Calculated properties

Crystal	Space group	Case	Theory	Remark	Theoretical energy band gap [eV]
Ba2LaTaO6	Pmm2	at a pressure of 4 GPa	HSE06@PBE	-	4.23
Li3PS2Se2	Fmm2	-	HSE06@PBE	doubtful: the step to a band edge, which was taken from another method's bands, may not hold here	2.81